| Compound | Symmetry | Case | Method | Remark | Result |
|---|---|---|---|---|---|
| SnGeS₂Se₂ | - | Ga_{Ge} defect in a sheet, 16.7% Ga doping | DFT-r2SCAN | - | height between the outermost atoms 3.070 Å; mean distance from the doped site to its 6 nearest neighbours 2.564 Å; change in area per atom -0.869 % |
| InGaN2 | I-42d | (110) surface, 3.4 Å film | MACE-MPA-0 (machine-learned potential) | - | surface energy 1.16 J/m² |
| monoclinic WMo (1 0 0) surface | C2/m | 8.9 Å thick film | PET-MAD-S 1.6 (machine-learned potential) | - | surface energy 3.25 J/m² |
| cubic B₄P₃N | P-43m | - | GFN1-xTB (tight binding) | - | mean electron mass 0.92 electron masses |
| monoclinic Al₆PAs₅ | Cm | neutral V_{As} defect (site 1 of 5), 24-atom host supercell | DFT (LDA) | - | mean outward shift of the defect site's first shell of neighbours -0.164 Å; largest shift of a host atom 0.449 Å |
| BN | - | Sn_{B} defect in a sheet, site fraction 1/16 | DFT-PBEsol | - | net spin moment of the cell 1 μB; largest spin moment on one atom 0.281 μB |
| mitrofanovite Pt3Te4 | R-3m | (10-11) surface, 6.9 Å film | DFT-PBEsol | doubtful: it includes the strain energy of another functional's geometry | surface energy 0.80 J/m² |
| M'-type YTaO₄ (0 1 0) surface | - | 11.1 Å thick film | HSE06@PBE | - | electron affinity 2.78 eV |